DFT results

Formula & Space group & Theory & min. optical phonon freq. at Γ (imag. as negative) [cm⁻¹] \\
\hline
MoO3 & Pm-3m & DFT (PBE) & -400.4 \\
TaWNbAsP$_{2}$ & Cm & MACE-MPA-0 (machine-learned potential) & 78.51 \\
Cu3TaTe4 & P-43m & DFT (r2SCAN) & 66.51 \\
HfZrPdP & P2$_{1}$/m & MACE-MPA-0 (machine-learned potential) & 76.53 \\